Simulation summary

Within r2SCAN, triclinic BaSrLaBiO<sub>6</sub> (P-1, No. 2) is found to have a magnetic moment of 0.0 μB per atom.

Within r2SCAN, Co4Pt5 (I4/mmm) is found to have a magnetic moment of 1.1 μB per atom.

Within r2SCAN, tetragonal Sr<sub>3</sub>FeTiO<sub>7</sub> (I4mm, No. 107) (remark: the magnetic order is undecided) is found to have a magnetic moment of 0.3 μB per atom.

orthorhombic AgTaS<sub>3</sub> (Cmcm, No. 63) was studied in r2SCAN, where its magnetic moment equals 0.0 μB per atom.

B2C18O4F12 (P21/c) was studied in r2SCAN, where its magnetic moment equals 0.0 μB per atom.

Sr2AuBi (Fm-3m) was studied in r2SCAN+rVV10, where its magnetic moment equals 0.0 μB per atom.

YMnAl (Imma) was studied in r2SCAN+rVV10, where its magnetic moment equals 0.0 μB per atom.

Within r2SCAN+rVV10, Zr<sub>3</sub>AlC<sub>2</sub> MAX phase is found to have a magnetic moment of 0.0 μB per atom.